Calculated properties

[r2SCAN+U fit to orders] KNiAuF6 (I-4m2), transition: Néel: molecular-field Néel point (fit to ordered spin states) = 89 K, Curie-Weiss temperature from energy mapping = -168 K, magnon bandwidth from energy mapping = 33 meV, spin-wave velocity v_sw from exchange constants fitted to different magnetic orders = 28.3 km s⁻¹
[r2SCAN] ScZr₂Ge₂ (P4/mbm): net magnetic moment μ = 0.2 μ_B/atom
[r2SCAN] MnGaAlTe4 (I-4): ρ_calc = 4.94 g/cc, decomposition energy ΔE_d (compound minus competing phases) = 13 meV/atom, cohesive energy E_c = 3.19 eV per atom
[r2SCAN] Al2WO6 (P-31m): E_form = -2.8 eV per atom